First-principles data

Compound, Symmetry, System, Method, Remark, Result
cleavage of the Zr–O bond by HF in water for the Zr(OH)3-OZr(OH)3 cluster model of ZrO2, -, "pathway other than the lowest located, new ligand first coordinates at the metal center, 3 additional waters treated explicitly, 1 molar etchant", ωB97M-V/SMD//B3LYP-D4, "this method missed its lab check; the metal has fewer neighbors than in many solids, so may react far more easily than its film; the metal may hold too few waters; ωB97M-V's barriers on metals are below measured ones; forms with a further bridge, which can be much lower, were left out", Gibbs energy barrier at 25 °C (largest rise from the reactants or any minimum reached first) 55.1 kJ/mol
amorphous-phase SiO2, -, "reaction Si-O + HCl → Si-Cl + H-O of one molecule with one Si-O bond, single site picked for low TS energy, d(Si–O) = 1.63 Å, attacked Si coordination 4 O, leaving O coordination 2 Si, ∠Si–O–Si = 122°, results at the TS", r2SCAN+rVV10, a learned potential made the glass; the highest of 2 saddles, distance from the attacked Si to the leaving O 1.82 Å; distance from the attacked Si to the molecule's Cl 2.46 Å; distance from the molecule's Cl to the transferred H 1.86 Å; distance from the leaving O to the transferred H 1.04 Å
O2 on Se's site in free-standing monolayer 1T-ZrSe2, -, -, r2SCAN+rVV10, depends on the cell's size; the same atoms are lower as another defect; one charge is never the lowest in HSE06 (negative U); such values missed their lab check, transition level above valence band (0/-1) 0.51 eV; transition level below conduction band (0/-1) 0.33 eV; transition level relative to the vacuum level (0/-1) -5.47 eV
amorphous In-Ga-Zn oxide (In:Ga:Zn = 1:1:2), -, "O atom (bonded to 2 In and 2 Zn; 2.94 Å from the defect) at interstitial H (charge -1; as a hydroxyl; nearest metals Zn at 2.3 Å, Zn at 2.5 Å, Zn at 2.6 Å, In at 2.9 Å and Zn at 2.9 Å)", LAK on r2SCAN geometries, "such values missed their lab check; a learned potential made the glass; it may ionize in a larger cell; metals trap two of the electrons, and in HSE06 such forms are almost never as stable as charge +1; includes a lasting rearrangement of the glass", quadrupole coupling C_Q of ¹⁷O -2.38 MHz
(111) surface of silicon with every outermost atom terminated by a single hydrogen atom, -, "etch step (*Si)GeH(OH)2 → *Si(OH) + GeH(OH)(g) (GeH(OH) leaving), in-plane cell area of 1.15 nm²", HSE06-D3(BJ)//r2SCAN+rVV10 with a CCSD(T) cluster correction, r2SCAN+rVV10 missed its lab check on barriers, "activation barrier 1.33 eV; overall barrier (largest rise from any state to a later one, desorption included) 1.33 eV"
amorphous InGaZnO4 (cooled at 270 K/ps), -, "Zn atom (bonded to 4 O; 3.88 Å from the defect) at interstitial H (charge -1; as a hydroxyl; nearest metals Ga at 2.3 Å, Ga at 2.6 Å, In at 2.9 Å, Ga at 2.9 Å and Zn at 3.0 Å)", r2SCAN, "not checked against measurements; a learned potential made the glass; metals trap two of the electrons, and in HSE06 such forms are almost never as stable as charge +1; includes a lasting rearrangement of the glass; without the cell's charged background, about 0.2 eV higher per unit of positive charge; with the core hole its sign may differ", initial-state Zn 1s binding-energy shift (relative to its element's mean in the defect-free film) 0.36 eV; initial-state Zn 1s binding-energy shift (relative to the same atom without the defect) 0.03 eV
gas-phase reaction MoOF4 + Si(OOH)(OSiH3)3 → MoO(OOSi(OSiH3)3)F3 + HF, -, second reactant: a molecular model of a hydroperoxide; surface modeled: silica, transition-state theory with Eckart tunneling on PBE0-D3(BJ)//ωB97X-D3(BJ), "not checked against measurements; another of the model's groups binds in the highest saddle, which may lie too low", "log10 of the rate constant in cm³ molecule⁻¹ s⁻¹ (100 °C, high-pressure limit) -21.1; log10 of the rate constant in cm³ molecule⁻¹ s⁻¹ (200 °C, high-pressure limit) -20.3; log10 of the rate constant in cm³ molecule⁻¹ s⁻¹ (300 °C, high-pressure limit) -19.7; log10 of the rate constant in cm³ molecule⁻¹ s⁻¹ (400 °C, high-pressure limit) -19.2"
InGaZnO4 (R3m) with Ca on 11.1% of the Zn sites (1.4×10²¹ cm⁻³), -, "crystal with Ga and Zn in separate layers, periodic array of neutral dopants, at the undoped r2SCAN lattice, no spin-orbit coupling", TASK on r2SCAN geometries, not checked against measurements, "band velocity relative to the undoped band's (corrected for the array's band folding, conduction band, at the level that one electron per dopant would reach) 0.99; spectral weight kept by the unfolded band (conduction band, at the level that one electron per dopant would reach) 97 %; share of the band on Ca (conduction band, at the level that one electron per dopant would reach) 0.2 %; share of the band on the replaced atom before doping (conduction band, at the level that one electron per dopant would reach) 0.8 %"
GaNi, Pm-3m, [001](100) slip, RPBE on r2SCAN geometries, not checked against measurements, unstable stacking fault energy (relaxed only along the normal) 597 mJ/m²
H-covered 4H-SiC(000-1) with bilayer steps, -, "reaction SiH2(g) + H* → SiH3* (insertion in a surface bond) at a surface Si atom at a step's edge, 2.62 nm² cell", HSE06-D3(BJ)//r2SCAN+rVV10, not checked against measurements, activation barrier (from the adsorbed state) 0.23 eV; reverse barrier 1.64 eV
rutile stannic oxide, P42/mnm, "Ga dopant on a Sn site (Ga_Sn), each chemical potential set to the energy per atom of the pure element", rev-vdW-DF2 with HSE06 band edges, not checked against measurements, formation energy with Fermi level in mid gap 1.33 eV; most stable charge with Fermi level in mid gap -1 e
indium(III) phosphide (InP), F-43m, "Sn substituting for P at the (110) antiphase boundary, after a lateral shift from the ideal structure, charge state -1", r2SCAN, -, Bader charge of Sn (on the site nearest the fault plane) 0.01 e; distance from Sn to its nearest atom (on the site nearest the fault plane) 2.518 Å; Bader charge of Sn (far from the fault) -0.32 e; distance from Sn to its nearest atom (far from the fault) 2.687 Å
the Σ5 (310)[001] symmetric tilt grain boundary in CsCl-type IrAl, -, -, RPBE, not checked against measurements, grain boundary energy 1.172 J/m²
the Σ3 (110)/(114)[1-10] asymmetric tilt grain boundary in bcc Ta, -, -, RPBE, the same calculation in r2SCAN missed its lab check; may depend on the cell's size, grain boundary energy 0.993 J/m²
CH2CHCH* → C2H2* + CH2* on Si-terminated CoSi2(111), -, -, rev-vdW-DF2, not checked against measurements, reaction energy (each species adsorbed separately) 0.05 eV
substitutional nitrogen impurity (N_O) in amorphous In-Ga-Zn-O of composition In:Ga:Zn = 1:4:1, -, "Ga–O bond distances of 1.85, 1.91 and 2.01 Å at this oxygen site before the defect is introduced", HSE06 (relaxed in HSE06), "a learned potential made the glass; not checked against measurements, and a related check on crystals missed; one site in one model", transition level below conduction band (+1/0) 0.38 eV; transition level below conduction band (0/-1) 0.95 eV; transition level above valence band (+1/-1) 2.13 eV; transition level above valence band (+1/0) 2.42 eV; transition level above valence band (0/-1) 1.85 eV